Simulation summary

Formula  System  Method  Remark  Transition level above valence band of amorphous ZrO2 (+3/+2) [eV]
oxygen vacancy with incorporated hydrogen near the interface between amorphous ZrO2 and the amorphous Al2O3 beneath it  z = 5.2 Å into amorphous Al2O3, with z = 0 at interface 1  HISS  one site in one model; a metastable level in HSE06; the passivant doesn't stay bonded at the defect; a nearby site is lower; a lower state of another sort isn't counted; includes a wider rearrangement of the stack; its depth differs with its charge; the same calculation in HSE06 missed its lab check  5.29